Calculated properties

When a zinc substitutional on silicon (ZnSi) in beta-silicon carbide (N_defect = 1e20 cm^-3, charge state -2, free-carrier scattering omitted) is calculated with PBEsol (partly with r²SCAN force constants) + T-matrix and Boltzmann transport (remark: the same calculation in r2SCAN missed its lab check on dopants that give free carriers; the defect's scattering is probably a little low), the mode-averaged phonon-defect scattering rate at ν = 2 THz is 0.26 ns⁻¹, the mode-averaged phonon-defect scattering rate at ν = 3 THz is 2.4 ns⁻¹, the mode-averaged phonon-defect scattering rate at ν = 4 THz is 25 ns⁻¹, the mode-averaged phonon-defect scattering rate at ν = 6 THz is 170 ns⁻¹, the mode-averaged phonon-defect scattering rate at ν = 8 THz is 80 ns⁻¹ and the mode-averaged phonon-defect scattering rate at ν = 12 THz is 95 ns⁻¹.
We ran PBEsol (partly with r²SCAN force constants) + T-matrix and Boltzmann transport on phosphorus at an interstitial site (P_{i}) in zinc-blende gallium arsenide (No. 216) (N_defect = 1e20 cm^-3, charge state +1, free-carrier scattering omitted) (remark: the same calculation in r2SCAN missed its lab check on dopants that give free carriers; the defect's scattering is probably a little low; from a small supercell, whose images affect the defect strongly) and found that its mode-averaged phonon-defect scattering rate at ν = 0.5 THz is 0.77 ns⁻¹, its mode-averaged phonon-defect scattering rate at ν = 1 THz is 70 ns⁻¹, its mode-averaged phonon-defect scattering rate at ν = 1.5 THz is 63 ns⁻¹, its mode-averaged phonon-defect scattering rate at ν = 2 THz is 78 ns⁻¹, its mode-averaged phonon-defect scattering rate at ν = 3 THz is 68 ns⁻¹ and its mode-averaged phonon-defect scattering rate at ν = 4 THz is 69 ns⁻¹.
When a titanium substitutional on gallium (TiGa) in monoclinic gallium(III) oxide (octahedrally coordinated Ga site, q = +1, defect density 1e20 cm⁻³, without phonon-carrier scattering) is calculated with HSE06 (partly with r²SCAN force constants) + T-matrix and Boltzmann transport (remark: the same calculation in r2SCAN missed its lab check on dopants that give free carriers; the defect's scattering is probably a little low; the change in the bonds probably reaches beyond the atoms calculated), the mode-averaged phonon-defect scattering rate at ν = 1.5 THz is 0.34 ns⁻¹, the mode-averaged phonon-defect scattering rate at ν = 2 THz is 1.6 ns⁻¹, the mode-averaged phonon-defect scattering rate at ν = 3 THz is 7.4 ns⁻¹, the mode-averaged phonon-defect scattering rate at ν = 4 THz is 33 ns⁻¹ and the mode-averaged phonon-defect scattering rate at ν = 6 THz is 30 ns⁻¹.
We ran PBEsol (partly with r²SCAN force constants) + T-matrix and Boltzmann transport on a silicon substitutional on nitrogen (SiN) in wurtzite aluminum nitride (No. 186) (N_defect = 1e20 cm^-3, charge state -1, free-carrier scattering omitted) (remark: the same calculation in r2SCAN missed its lab check on dopants that give free carriers; the defect's scattering is probably a little low; the change in the bonds probably reaches beyond the atoms calculated) and found that its mode-averaged phonon-defect scattering rate at ν = 2 THz is 1.7 ns⁻¹, its mode-averaged phonon-defect scattering rate at ν = 3 THz is 15 ns⁻¹, its mode-averaged phonon-defect scattering rate at ν = 4 THz is 150 ns⁻¹, its mode-averaged phonon-defect scattering rate at ν = 6 THz is 130 ns⁻¹, its mode-averaged phonon-defect scattering rate at ν = 8 THz is 150 ns⁻¹ and its mode-averaged phonon-defect scattering rate at ν = 12 THz is 120 ns⁻¹.
We ran PBEsol (partly with r²SCAN force constants) + T-matrix and Boltzmann transport on Si on N's site in BN (F-43m) (charge -1, no free-carrier scattering, 1e20 defects/cm³) (remark: the same calculation in r2SCAN missed its lab check on dopants that give free carriers; the defect's scattering is probably a little low) and found that its mode-averaged phonon-defect scattering rate at ν = 3 THz is 0.083 ns⁻¹, its mode-averaged phonon-defect scattering rate at ν = 4 THz is 0.28 ns⁻¹, its mode-averaged phonon-defect scattering rate at ν = 6 THz is 1.7 ns⁻¹, its mode-averaged phonon-defect scattering rate at ν = 8 THz is 8.3 ns⁻¹, its mode-averaged phonon-defect scattering rate at ν = 12 THz is 190 ns⁻¹ and its mode-averaged phonon-defect scattering rate at ν = 16 THz is 150 ns⁻¹.
When a nitrogen substitutional on oxygen (NO) in rock-salt magnesium oxide (N_defect = 1e20 cm^-3, charge state -1, free-carrier scattering omitted) is calculated with PBEsol (partly with r²SCAN force constants) + T-matrix and Boltzmann transport (remark: the same calculation in r2SCAN missed its lab check on dopants that give free carriers; the defect's scattering is probably a little low), the mode-averaged phonon-defect scattering rate at ν = 2 THz is 0.0059 ns⁻¹, the mode-averaged phonon-defect scattering rate at ν = 3 THz is 0.11 ns⁻¹, the mode-averaged phonon-defect scattering rate at ν = 4 THz is 0.65 ns⁻¹, the mode-averaged phonon-defect scattering rate at ν = 6 THz is 6.5 ns⁻¹, the mode-averaged phonon-defect scattering rate at ν = 8 THz is 34 ns⁻¹ and the mode-averaged phonon-defect scattering rate at ν = 12 THz is 74 ns⁻¹.